Computed values

When a Ta_Nb (q = 0) center in NbTa₂N₃ in Amm2 (supercell size: 30 atoms, reference: pure elements) is calculated with r2SCAN, the formation energy is 0.07 eV. When a neutral Zn vacancy in La5ZnPb3 in P63/mcm (36-atom cell, from the pure elements) is calculated with PBEsol, the formation energy is 0.45 eV. We ran r2SCAN on a Zr_Ga (q = 0) center in GaCoZr₄ in P4/mcc (supercell size: 24 atoms, reference: pure elements) and found that its formation energy is 1.97 eV. We ran HSE06 on a Taᵢ (q = 0) center in TaTi₅C₅ in P1̄ (supercell size: 33 atoms, reference: pure elements) (remark: doubtful: it includes the strain energy of another functional's geometry) and found that its formation energy is 5.14 eV. We ran PBEsol on a neutral Si vacancy in ZnMnSiO5 in P-1 (32-atom cell, from the pure elements) (remark: not the ground state) and found that its formation energy is 10.81 eV. When a S_Se (q = 0) center in Bi₄SeS₂ in R3̄m (supercell size: 28 atoms, reference: pure elements) is calculated with MACE-MPA-0 (machine-learned potential) (remark: doubtful: it includes the strain energy of another functional's geometry), the formation energy is 0.05 eV. We ran r2SCAN on a neutral vanadium-on-hafnium antisite defect (site 2 of 3) in VHf₃C₂As₂ in P3m1 (supercell size: 32 atoms, reference: pure elements) and found that its formation energy is 1.34 eV. We ran r2SCAN on a V_Te (q = 0) center (site 2 of 2) in BiAg₅Te₆ in C2/m (supercell size: 36 atoms, reference: pure elements) (remark: doubtful: the cells may differ in a second way, such as a distortion that only some of them made, so their differences needn't come from the stated change) and found that its formation energy is 0.44 eV. We ran HSE06 on a V_Ir (q = 0) center in GaIr₃La₂ in R3̄m (supercell size: 24 atoms, reference: pure elements) (remark: doubtful: it includes the strain energy of another functional's geometry) and found that its formation energy is 2.04 eV. We ran r2SCAN on a Si_V (q = 0) center in VMgSiO₅ in Cc (supercell size: 32 atoms, reference: pure elements) and found that its formation energy is -0.27 eV. When a neutral Rh-on-Zr antisite in Zr2TiRh3 in Immm (36-atom cell, from the pure elements) is calculated with SevenNet-l3i5 (machine-learned potential), the formation energy is 0.82 eV. When a Ta_Al (q = 0) center in AlWTa₂ in P4/mmm (supercell size: 32 atoms, reference: pure elements) is calculated with LDA (remark: doubtful: it includes the strain energy of another functional's geometry), the formation energy is 0.29 eV. When an Al_Zr (q = 0) center (15-fold site) in AlZr₃S in Cmcm (supercell size: 30 atoms, reference: pure elements) is calculated with r²SCAN+SOC (remark: doubtful: it includes the strain energy of another functional's geometry), the formation energy is 1.86 eV. When a W_Cr (q = 0) center in AlCr₄W in F4̄3m (supercell size: 24 atoms, reference: pure elements) is calculated with HSE06 (remark: doubtful: it includes the strain energy of another functional's geometry), the formation energy is -0.28 eV. When a Hᵢ (q = 0) center in Al₃Cu₂Pt₃ in P4mm (supercell size: 32 atoms, reference: pure elements) is calculated with r2SCAN, the formation energy is 0.56 eV. We ran PBEsol on a V_O (q = 0) center (next to 1 Ca, 1 Mn and 1 W) in double perovskite WMnCa₂O₆ (supercell size: 40 atoms, reference: pure elements) (remark: not the ground state) and found that its formation energy is 5.48 eV.